Computed values

r²SCAN+rVV10 predicts that Pt (001)/HfO2 (101) (tetragonal zirconia type) has an equilibrium interfacial distance d_0 of 1.67 Å.

r²SCAN with hybrid band edges gives amorphous Ga0.6Be0.4O0.79N0.34 on GaN (remark: a learned potential made the glass; this method failed a lab check: barrier for electrons) a conduction-band edge of Ga0.6Be0.4O0.79N0.34 above that of GaN of 0.901 eV.

r²SCAN+rVV10 predicts that V3Ge (100) [Pm-3n] on a Ba2OTe (001) [P4/nmm] substrate has a d_min (film–substrate) of 2.77 Å and an interface dipole (ID) of 1.34 eV.

r²SCAN with HSE06 band edges predicts that the crystalline MgTa–HfSiO4 interface, with 2 interfacial O atoms per nm² (remark: a learned potential made the glass; doubtful) has a barrier height Φ_Bp of 4.96 eV.

r²SCAN+rVV10 with HSE06 band edges predicts that Pm-3m ZrIr3(100) on C2/m Al2O3(100) (remark: this method failed a lab check: a barrier's change between two metals on one substrate) has a barrier height Φ_Bn of 1.85 eV and a barrier height Φ_Bp of 4.79 eV.

r²SCAN+rVV10 gives Al3Sc (111)/CrB-structured NbB (111) a reversible work per unit area to separate the interface into two free surfaces of 3.24 J/m², a work of adhesion W_ad (at most 2γ_metal) of 3.00 J/m², a Young's contact angle of 0 degrees and an equilibrium interfacial distance d_0 of 1.89 Å.

r²SCAN+rVV10 with HSE06 band edges predicts that RbDyS2 (10-14) [R-3m]/SiO2 (10-10) [P3221] (remark: 4f levels left out) has a valence-band edge of RbDyS2 above that of SiO2 of 4.53 eV and a conduction-band edge of RbDyS2 above that of SiO2 of -0.20 eV.

r²SCAN+rVV10 gives Fe2B (101) [I4/mcm] on a La2O2Se (01-11) [P-3m1] substrate a d_min (film–substrate) of 1.91 Å and an interface dipole (ID) of 1.12 eV.

r²SCAN+rVV10 with HSE06 band edges predicts that SiO2 (001) [P41212]/GdTaO4 (11-1) [P2/c] (remark: 4f levels left out) has a valence-band edge of SiO2 above that of GdTaO4 of -0.39 eV and a conduction-band edge of SiO2 above that of GdTaO4 of 1.57 eV.

r²SCAN+rVV10 with HSE06 band edges predicts that ZnSnSb2 (110) [I-42d]/InGaSb2 (100) [P-4m2] [zincblende (110)] (remark: not checked against measurements) has a valence-band edge of ZnSnSb2 above that of InGaSb2 of -0.01 eV and a conduction-band edge of ZnSnSb2 above that of InGaSb2 of 0.24 eV.

r²SCAN+rVV10 with HSE06 band edges gives Pb (111)/B-type pentoxide-structured Ta2O5 (111) a barrier height Φ_Bn of 0.85 eV.

r²SCAN+rVV10 gives In(101) on Ga-ended Ti2GaC(0001) (211 MAX structure) a reversible work per unit area to separate the interface into two free surfaces of 1.43 J/m², a work of adhesion W_ad (at most 2γ_metal) of 1.03 J/m², a Young's contact angle of 0 degrees and an equilibrium interfacial distance d_0 of 2.49 Å.